When vacancy-assisted lanthanum migration in MoP in No. 187 (on the Mo sublattice, in a pair with one Mo vacancy) is calculated with optB86b-vdW on r2SCAN geometries (remark: the same calculation in r2SCAN missed its lab check; a structure wasn't relaxed in its final electronic state; a saddle isn't fully relaxed; an upper bound), the activation energy of diffusion at a fixed vacancy concentration is 3.48 eV.
We ran r2SCAN ΔSCF on r2SCAN+rVV10 geometries on a C atom (bonded to 3 H and N; C-N 1.46 Å; one of 2 alike) of intact adsorbed Hf(NEtMe)4 on OH-terminated amorphous InGaZnO<sub>4</sub> (6.9 OH nm⁻²) (coverage = 0.43/nm2) (remark: not checked against measurements; one small patch, and a learned potential made the glass; the surface is metastable, as it has a lower form; at best metastable, as a reacted form is lower) and found that its C 1s core-level shift (CLS) vs. C bonded to 3 H and N in gas-phase TEMAH, averaged over 4 such atoms is -0.94 eV, its ΔE<sub>IS</sub>(C 1s) relative to C bonded to 3 H and N in gaseous Hf(NEtMe)4, averaged over 4 such atoms is 0.04 eV and its ΔE<sub>FS</sub> for C 1s relative to C bonded to 3 H and N in gaseous Hf(NEtMe)4, mean of 4 such atoms is -0.98 eV.
When niobium substituting for hafnium paired with strontium substituting for hafnium in monoclinic HfO<sub>2</sub> in No. 14 (energetically preferred configuration in each charge state) is calculated with r2SCAN meta-GGA (remark: not checked against measurements), the relaxation volume of the defect with charge -1, electron chemical potential at the VBM is 10.2 Å^3, the relaxation volume for q = -1, E<sub>F</sub> at the CBM is 9.3 Å^3, the sensitivity of the defect formation energy to biaxial tensile strain in the (001) plane, charge state -1, electron chemical potential at the VBM is -234 meV/% and the first derivative of the defect formation energy with respect to tensile strain, [100] uniaxial stress, q = -1, Fermi level pinned at the top of the valence band is -107 meV/%.
When a freestanding (001)-oriented monoclinic ZrO<sub>2</sub> (P21/c) thin film with a thickness of 6 cation layers (dopants in the second cation layer: 1 Ce for Zr in a bare 2×1 cell of 54 Å²) is calculated with r2SCAN on r2SCAN+rVV10 geometries (remark: not checked against measurements), the doping energy per Ce atom, fluorite CeO<sub>2</sub> source and m-ZrO<sub>2</sub> sink is 0.203 eV per Ce and the change in E<sub>vac</sub>(dopant side) − E<sub>vac</sub>(far side) due to doping is 0.08 eV.
We ran r2SCAN+rVV10 on a Cl atom (bonded to B; accepting an H bond from O) of intact adsorbed BCl3 on hydroxylated monoclinic ZrO<sub>2</sub>(-111) surface (4.5 bridging OH/nm²) (coverage = 0.75/nm2) (remark: a bond of the surface opens) and found that its Cl–B bond length is 1.89 Å, its H···acceptor distance of the hydrogen bond accepted from O is 2.32 Å and its z coordinate relative to the highest non-hydrogen atom of the slab without adsorbate is 1.2 Å.
When tungsten substituting for zinc in Zn<sub>4</sub>SeS<sub>3</sub> in No. 215 (atomically ordered alloy) is calculated with DD-RSH-CAM (remark: spin-orbit coupling matters here, and is left out; less sure for a partly filled d or f shell), the (+1/+2) charge transition level above the VBM is 1.72 eV, the (+1/+2) charge transition level below the CBM is 1.99 eV, the (0/+1) charge transition level above the VBM is 2.42 eV, the (0/+1) charge transition level below the CBM is 1.29 eV, the (−1/0) charge transition level above the VBM is 3.38 eV and the (−1/0) charge transition level below the CBM is 0.32 eV.
We ran GGA-PBEsol on magnesium and molybdenum co-doped AlN, rocksalt phase, at 37.5% and 12.5% of the cation sites, respectively (zero stress, one Al<sub>24</sub>Mg<sub>18</sub>Mo<sub>6</sub>N<sub>48</sub> special quasirandom structure (SQS)) (remark: not checked against measurements) and found that its unit-cell dimension a is 4.199 Å.
We ran r2SCAN+rVV10 on a free-standing (011) film of 16 cation layers cut from polar orthorhombic (Pca21) Hf0.5Zr0.5O2 (polar axis c, Hf and Zr in alternate planes, bare) (remark: not checked against measurements; it may have no barrier to the lower form; only metastable) and found that its average bond distance in metal layer 1 counting from the positively polarised surface is 2.077 Å, its average bond distance in metal layer 2 counting from the positively polarised surface is 2.144 Å, its average bond distance in metal layer 3 counting from the positively polarised surface is 2.111 Å, its average bond distance in metal layer 4 counting from the positively polarised surface is 2.125 Å, its average bond distance in metal layer 5 counting from the positively polarised surface is 2.124 Å and its average bond distance in metal layer 6 counting from the positively polarised surface is 2.125 Å.
We ran rev-vdW-DF2 on the reaction Al(N(CH3)2)I2* → AlI2* + N(CH3)2* on Al-terminated D023-ZrAl3(110) (remark: this method puts whole depositions too far uphill) and found that its reaction energy for separately adsorbed reactants and products is -0.15 eV.
When gaseous SiF3(NMe2) (name: (dimethylamino)trifluorosilane) is calculated with binary-encounter-Bethe (BEB) theory on G0W0 levels//ωB97X-D3(BJ) (remark: not checked against measurements), the total electron-impact ionization cross section Q<sub>ion</sub>(70 eV) is 12.9 Å², the total electron-impact ionization cross section Q<sub>ion</sub>(100 eV) is 13.3 Å², the total electron-impact ionization cross section Q<sub>ion</sub>(200 eV) is 11.3 Å², the total electron-impact ionization cross section Q<sub>ion</sub>(500 eV) is 7.08 Å² and the total electron-impact ionization cross section Q<sub>ion</sub>(1000 eV) is 4.40 Å².
We ran HISS on a near-interface Si dangling bond with three Si back-bonds at HfO<sub>2</sub>/Si(001) (0.6 Å into the Si from interface 1, the upper (001) face of Si against HfO2, total charge 0, reaction: Si• + NH3 → Si-NH2 + H) (remark: one path at one site in one model; the bonds that change differ from those named; the released atom ends up bonded, not free; not checked against measurements) and found that its E<sub>TS</sub> relative to neutral DB + NH<sub>3</sub>(g) is 1.63 eV.
When the reaction Hf(N2H4)* + N2H4(g) → Hf(N2H4)2* at a top Hf atom (originally bonded to 6 F) on HfF4(100) (1.52 nm² cell) is calculated with rev-vdW-DF2//r2SCAN+rVV10 (remark: not checked against measurements), the reaction energy of ligand uptake is -1.24 eV.
We ran r2SCAN meta-GGA on a phosphorus self-interstitial in zincblende GaP (overall spin moment 0 μB when the defect charge is +1, 1 μB when it is 0, metastable arrangement when it is +1) (remark: such values missed their lab check) and found that its emission linewidth at 0 K for electron capture by the +1 charge state is 0.11 eV.
When the Mn-decorated (20-21)[1-210] symmetric tilt grain boundary in hcp Ru (solute in place of Ru, solute density per area 4.18 nm⁻²) is calculated with PBEsol + Landauer transport (remark: the same calculation in r2SCAN missed its lab check on pure metals' clean boundaries; what a magnetic solute adds depends strongly on the functional; may not be converged), the change in specific resistance relative to the clean grain boundary is 0.136 fΩ m², the resistance–area product (RA) is 0.608 fΩ m², the average reflection probability R is 47.6 % and the Landauer G/A is 0.7826 ×10¹⁵ S/m².
When an In atom (neighbours O at 2.15, 2.15, 2.18, 2.25 and 2.39 Å; H at 1.84 Å; nearest metal Zn at 3.22 Å; 1.84 Å from the defect) at interstitial H (charge -1; as H on metal; nearest metals In at 1.8 Å, Ga at 1.9 Å, Ga at 2.7 Å, Ga at 3.2 Å and In at 3.2 Å) in a-InGaZnO (In:Ga:Zn = 2:1:1) is calculated with HSE06 on r2SCAN geometries (remark: such values missed their lab check, which had only other elements; a learned potential made the glass; the structure isn't a minimum in HSE06; usually not the lowest form at this charge; includes a lasting rearrangement of the glass), the ¹¹⁵In NMR quadrupolar coupling parameter C_Q is -127 MHz and the electric field gradient asymmetry parameter is 0.51.
When the reaction ScBr2* + F* → Sc vacancy + ScFBr2(g) at a top Sc atom (originally bonded to 6 F) on six-coordinated surface site of ScF<sub>3</sub>(100) (1.62 nm^2 surface supercell) is calculated with r2SCAN+rVV10 (remark: not checked against measurements; includes a rearrangement of the surface; the vacancy's form may be peculiar to r2SCAN+rVV10), the energy cost of releasing the etch product from the surface into the gas phase is 4.79 eV.